PBEsol on HSE06 bands gives p-type carriers in ecandrewsite (TiZnO<sub>3</sub>) (remark: Along at least one direction, the mobility isn't converged; The power factor isn't converged with the carriers' mesh of wavevectors) a drift mobility at room temperature of 12 cm²/Vs, a 300 K thermoelectric weighted mobility (μ<sub>W</sub>) of 170 cm²/Vs, a carrier diffusion coefficient at room temperature of 0.31 cm²/s, a carrier momentum relaxation time τ<sub>m</sub> at room temperature of 11 fs, a m*<sub>cond</sub>(300 K) of 1.7 m_e and a total density-of-states effective mass at room temperature of 5.8 m_e.